Computed values

[LAK on r2SCAN geometries] amorphous In-Ga-Zn oxide (In:Ga:Zn = 1:4:1), O atom (of those within 4 Å) whose 1s level changes most at an O vacancy holding one H (charge -1; with two electrons trapped on metals) (remark: such values missed their lab check; a learned potential made the glass; some sites may ionize in a larger cell; some sites include a lasting rearrangement of the glass; most sites are probably less stable than at charge +1): size of the quadrupole coupling C_Q of ¹⁷O (mean over the 6 sites where it's bonded to 1 In and 2 Ga) = 4.23 MHz
[HSE06 on r2SCAN geometries] In-Ga-Zn oxide (amorphous, 1:2:1 metal atomic ratio), O atom (of those within 4 Å) whose 1s level changes most at an O vacancy (charge 0) (remark: such values missed their lab check; a learned potential made the glass; some sites include a lasting rearrangement of the glass): size of the quadrupole coupling C_Q of ¹⁷O (mean over the 4 sites where it's bonded to 1 In and 2 Ga) = 5.71 MHz, size of the quadrupole coupling C_Q of ¹⁷O (mean over the 9 sites where it's bonded to 1 In, 1 Ga and 1 Zn) = 5.33 MHz, size of the quadrupole coupling C_Q of ¹⁷O (mean over the 3 sites where it's bonded to 1 In, 1 Ga and 2 Zn) = 2.45 MHz
[r²SCAN] amorphous In-Zn mixed oxide with a molar In-to-Zn ratio of 1:5, hydroxyl's O at interstitial H (charge +1) (remark: such values missed their lab check; a learned potential made the glass; some sites include a lasting rearrangement of the glass): size of the quadrupole coupling C_Q of ¹⁷O (mean over 27 sites) = 4.83 MHz, size of the quadrupole coupling C_Q of ¹⁷O (lowest of 27 sites) = 2.77 MHz, size of the quadrupole coupling C_Q of ¹⁷O (highest of 27 sites) = 7.12 MHz, scatter (1σ) of the size of the quadrupole coupling C_Q of ¹⁷O (over 27 sites) = 1.34 MHz, size of the quadrupole coupling C_Q of ¹⁷O (mean over the 6 sites where it's bonded to 1 In and 2 Zn) = 4.49 MHz, size of the quadrupole coupling C_Q of ¹⁷O (mean over the 19 sites where it's bonded to 3 Zn) = 4.95 MHz
[r²SCAN] In-Ga-Zn oxide (amorphous, 2:1:1 metal atomic ratio), hydroxyl's O at interstitial H (charge +1) (remark: such values missed their lab check; a learned potential made the glass; some sites aren't minima in HSE06; some sites include a lasting rearrangement of the glass): size of the quadrupole coupling C_Q of ¹⁷O (mean over 33 sites) = 5.31 MHz, size of the quadrupole coupling C_Q of ¹⁷O (lowest of 33 sites) = 2.90 MHz, size of the quadrupole coupling C_Q of ¹⁷O (highest of 33 sites) = 7.36 MHz, scatter (1σ) of the size of the quadrupole coupling C_Q of ¹⁷O (over 33 sites) = 1.06 MHz, size of the quadrupole coupling C_Q of ¹⁷O (mean over the 7 sites where it's bonded to 2 In and 1 Zn) = 5.14 MHz, size of the quadrupole coupling C_Q of ¹⁷O (mean over the 8 sites where it's bonded to 3 In) = 5.70 MHz
[LAK on r2SCAN geometries] In-Ga-Zn oxide (amorphous, 1:3:2 metal atomic ratio), hydroxyl's O at interstitial H (charge -1; with two electrons trapped on metals) (remark: such values missed their lab check; a learned potential made the glass; some sites may ionize in a larger cell; some sites include a lasting rearrangement of the glass; most sites are probably less stable than at charge +1): size of the quadrupole coupling C_Q of ¹⁷O (mean over 33 sites) = 6.06 MHz, size of the quadrupole coupling C_Q of ¹⁷O (lowest of 33 sites) = 2.46 MHz, size of the quadrupole coupling C_Q of ¹⁷O (highest of 33 sites) = 7.47 MHz, scatter (1σ) of the size of the quadrupole coupling C_Q of ¹⁷O (over 33 sites) = 1.11 MHz, size of the quadrupole coupling C_Q of ¹⁷O (mean over the 8 sites where it's bonded to 1 Ga and 1 Zn) = 6.60 MHz, size of the quadrupole coupling C_Q of ¹⁷O (mean over the 7 sites where it's bonded to 1 In, 1 Ga and 1 Zn) = 5.75 MHz